Computed values

1. CeZnPO [R-3m]: r²SCAN density of states within about 0.2 eV of the Fermi level 0.310 states/eV per atom, spin polarisation near the Fermi level 99.42 %, largest spin moment on one atom 0.928 μB
2. Co5Ta3 [Cmmm], under an applied pressure of 16 GPa: r²SCAN volume 12.2 Å³ per atom
3. Ge3SSe4Te [P3m1], cell parameters taken from Pt3TeSSe4: HSE06+D3(BJ) calculated band gap 0.00 eV
4. AsBa2F2SbZn2 [P4mm]: PET-MAD-S 1.6 (machine-learned potential) lowest optical phonon at the zone centre (negative if imaginary) 63.84 cm⁻¹